First-principles data

Calculations on the (110) surface plane of CdSnBi₂ (#122) (7.1 Å thick layer) with hybrid DFT (HSE06) yield an electron affinity of 4.28 eV.
With N12, we obtain for the (100) surface plane of Rb₂AsOF₅ (#107) (5.9 Å thick layer) (remark: doubtful: it includes the strain energy of another functional's geometry) a surface energy of 0.10 J/m².
Calculations on ScNi₂Ge₂ (#139) with DFT (PBEsol) (remark: without LO-TO splitting) yield a top zone-centre optical mode of 286 1/cm.
Calculations on Mg₅In₆Al (#71) with PET-OMAD-S (machine-learned potential) yield an enthalpy of formation of -0.08 eV per atom.
Calculations on the (11-20) surface of Ta2Nb2CN (P3m1) (7.8 Å film) with hybrid DFT (HSE06) yield an electronic DOS in a window of about ±0.2 eV centered on the Fermi energy of 0.485 states/eV per atom.
With DFT (PBEsol), we obtain for ZrNbIr₁₀ (#12) a V/N of 14.7 Å^3/atom.
Calculations on a neutral Si-site vacancy in ordered Ge₀.₈Si₀.₂ (#141) (in the silicon-rich limit, using a cell of 50 atoms) with MACE-MPA-0 (machine-learned potential) yield a defect formation enthalpy ΔHf of 1.86 eV.
Calculations on Sn substituting for Cu in chalcopyrite CuAlSe2 (I-42d) (1 in 10) with DFT (r2SCAN) yield a cell parameter a of 5.671 Å, a unit-cell edge length c of 11.11 Å, an avg. dopant–NN distance (4 neighbors) of 2.861 Å and a relative variation of the volume per atom of 3.317 %.
With HISS, we obtain for a (101̄0)-oriented film of Y₃PdAl₃Si₂ (~12 Å thick, indexed on the ordered crystal's axes, outermost Y replaced by La) an electronic DOS in a window of about ±0.2 eV centered on the Fermi energy of 0.176 states/eV per atom.
Calculations on neutral Cu on the Ni site in Y₂Ni₂Cu₃ (#12) (vs. pure elements, 28 atoms/cell) with MACE-MPA-0 (machine-learned potential) yield a defect formation enthalpy ΔHf of 0.11 eV.
With hybrid DFT (HSE06), we obtain for Mg3PdAu5Zn3 (Imm2) an enthalpy of formation of -0.50 eV per atom.
With B3LYP, we obtain for Ba₄Sr₂O₅N (#5) (near configuration) (remark: doubtful: it includes the strain energy of another functional's geometry) a binding energy Eb of the defect pair (negative for attraction) of 0.270 eV.
Calculations on ZnCP₂ (#122) with hybrid DFT (HSE06) yield a computed band gap of 1.58 eV.
With AM05, we obtain for neutral Cr on the As site in SrCr₂As₂ (#139) (supercell of 25 atoms) (remark: not the ground state; doubtful) an electronic DOS in a window of about ±0.4 eV centered on the Fermi energy of 0.895 states/eV per atom, a spin polarisation in the vicinity of the Fermi level of 6.39 %, a net spin magnetisation per cell of 14.56 Bohr magnetons and a maximum site-projected spin moment of 2.296 Bohr magnetons.
Calculations on the (101) surface plane of Cs₂TcBr₄I₂ (#139) (12.4 Å thick layer) with rev-vdW-DF2 (remark: doubtful: it includes the strain energy of another functional's geometry) yield a surface energy of 0.17 J/m².
Calculations on the (110) surface plane of YNbIr₂Sb₂ (#31) (8.0 Å thick layer) with revTPSS (remark: doubtful: it includes the strain energy of another functional's geometry) yield a surface energy of 1.92 J/m².